DFT results

bare TiN(100) surface, Cl atom (in Cl3Si; bonded to Si, and to Ti of the surface; one of 2 alike) of the adsorbed product of the step SiCl3* → SiCl2* + Cl* (earlier: Si2Cl6 dissociates at its bond to SiCl3; SiCl3 = trichlorosilyl), coverage 0.86 per nm² / PBEsol ΔSCF on r2SCAN+rVV10 geometries (remark: its lab check passed, but had no case like this; the program warned about the relaxation's electronic state; the product may have lower forms) / Cl 2p3/2 BE (vs. EF, one-point calibration to experiment): 199.68 eV
calcium and tantalum co-doped ZrO₂, monoclinic P21/c polymorph, 6.25% and 12.5% of cation sites respectively, stress-free, one quasi-random Zr26Ta4Ca2O64 cell / r2SCAN+rVV10 / effective coordination number of Ta: 6.3 / mean bond distance of Ta to its bonded neighbours: 2.034 Å / effective coordination number of Zr: 6.7 / mean bond distance of Zr to its bonded neighbours: 2.140 Å / effective coordination number of Ca: 6.8 / mean bond distance of Ca to its bonded neighbours: 2.294 Å
a-Ta₃N₅, reaction Ta-N + H2 → Ta-H + H-N of one molecule with one Ta-N bond, at one 2.18 Å bond picked as typical, with the attacked Ta bonded to 6 N, and the leaving N to 3 Ta at angles of 92° and 95° to the bond / r2SCAN+rVV10 (remark: a learned potential made the glass) / zero-point correction ΔE_ZPE for the intact molecule adjacent to the bond before reaction (vs. isolated molecule and pristine glass): 0.20 eV
ZrSi2 (Cmcm), Mg on Si's site, the lowest of the inequivalent sites / optB86b-vdW on r2SCAN geometries (remark: not checked against measurements) / heat of solution of magnesium (references: bulk Mg and bulk Si): 0.61 eV
ZrSiO4 (I41/amd), Y on Zr's site next to Y on Zr's site, in its lowest form at each charge / hybrid DFT (HSE06) (remark: the spin is unsure; not checked against measurements) / defect relaxation volume for q = 0: 18.0 Å3
AlH(iPr-amd) adsorbed on Al-terminated Ni2Al3(10-11), iPr-amd: N,N'-diisopropylacetamidinate / rev-vdW-DF2 / adsorption-induced work function change at a coverage of one adsorbate per 1.93 nm²: -0.35 eV / highest harmonic vibrational frequency of the adsorbate: 3035 cm-1
atomic I adsorbed on Ir(111) precovered with 2.9 PF3 per nm², 1.03 nm² cell / rev-vdW-DF2 / shortest I-Ir distance (adsorbate I, surface Ir): 2.70 Å
W (bcc) sigma-5 (210)[001] symmetric tilt boundary containing Ta, one solute atom per 0.90 nm² / RPBE (remark: the same calculation in r2SCAN missed its lab check) / impurity segregation energy from substitutional solution in bulk tungsten, energetically most favourable site (negative if bound): -0.30 eV
splitting of Al(C₂H₅)₃Cl* into Al(C₂H₅)₂Cl* + C₂H₅* on the mixed aluminum/ruthenium-terminated RuAl(110) surface / rev-vdW-DF2 / TS Al···C distance (bond cleavage): 2.94 Å / abs(ν_imag) at the TS, rigid slab: 64 cm-1 / q_Bader(ads) at the TS: -0.33 e / ZPVE correction to the forward barrier height: 0.01 eV
saturated AlN(10-10) with one Al–NH₂ bond per topmost Al and one N–H bond per topmost N, band of the rock of CH3 bonded to C (mixed with the rock of CH2 bonded to C and N; the lower in wavenumber of 2 such; 2 modes per cell) at the reacting site after the step N-H* + Hf(NEtMe)4 → N-Hf(NEtMe)3* + HNEtMe, 0.9 nm² cell / rev-vdW-DF2 (remark: not checked against measurements; the product may have lower forms) / surface-normal component of the infrared intensity per cell: 8.0 km/mol
first transition state in the aqueous cleavage of the Si-O bond of Si(OH)3-OHf(OH)3 (a cluster model of a silicate of Hf) by F⁻, 3 further explicit waters, etchant at 1 mol/L, associative path; at this point: Si-F forms / ωB97M-V/SMD//B3LYP-D4 / Wiberg index of the scissile Si–O bond to the leaving group: 0.78 / net atomic charge of the leaving O from IAO population analysis: -0.98 e / WBI(Si–F, forming): 0.28
cubic SrTiO₃ (Pm-3m) with H/(H+O) = 4.17% (2.1×10²¹ cm⁻³), periodic array of neutral dopants, at the undoped r2SCAN lattice, no spin-orbit coupling / DFT (r2SCAN) (remark: not checked against measurements) / band velocity at the Fermi surface normalized to the undoped band's (corrected for the dopant array's band folding): 0.80 / fraction of spectral weight remaining in the unfolded band at the Fermi surface (FS): 96 % / projection of the band onto H atoms at the Fermi surface: 0.0 % / Fermi-surface band character from the original atom on the dopant site, before substitution: 0.1 %
Pd2Si (P-62m), He trapped at a vacancy of Si, the lowest of the inequivalent Si sites, He next to 9 Pd / r2SCAN+rVV10 on rescaled r2SCAN geometries (remark: not checked against measurements) / interstitial He–vacancy binding energy without zero-point correction (positive = attractive): 1.11 eV / vacancy trap binding energy for the helium interstitial (attraction positive, r2SCAN ZPVE included): 1.13 eV
trigonal tantalum hemicarbide (#164), V impurity, rich limits set by the pure elements or spontaneous vacancies, ignoring other compounds / PBEsol on r2SCAN geometries (remark: not checked against measurements) / equilibrium Ea for interstitial diffusion from the ground-state site, Ta-rich: 7.77 eV / equilibrium Ea for interstitial diffusion from the ground-state site, C-rich: 8.77 eV
hydroxylated m-ZrO₂(-111) at a bridging OH coverage of 4.5 nm⁻², surface Zr atom (bonded to 6 O, and to N of the adsorbate; 1.6 Å below the adsorbate-free surface's top heavy atom) beside intact adsorbed SiH2(NHtBu)2, coverage 0.75 per nm² / PBEsol ΔSCF on r2SCAN+rVV10 geometries (remark: its lab check passed, but had no case like this; its calibration, in a metal, may not carry over; a bond of the surface opens; less sure for a transition metal in a compound) / Zr 3d5/2 BE (vs. E_vac of the adsorbate-free surface, one-point calibration to experiment): 185.61 eV
amorphous InZnO_x (In/Zn = 1/2), O atom (bonded to 2 In and 2 Zn; 2.30 Å from the defect) at an O vacancy holding two H (charge +2; as one H on metal and a hydroxyl; the missing O was bonded to 2 In and 2 Zn; nearest metals Zn at 1.9 Å, In at 2.4 Å, Zn at 2.7 Å, In at 2.7 Å and Zn at 3.1 Å) / DFT (r2SCAN) (remark: not checked against measurements; a learned potential made the glass; without the cell's charged background, about 0.2 eV higher per unit of positive charge; with the core hole its sign may differ) / O 1s BE shift (initial state only) vs. mean O BE of the defect-free film: 0.58 eV / O 1s binding energy shift without final-state effects, relative to the same atom in the absence of the defect: 0.26 eV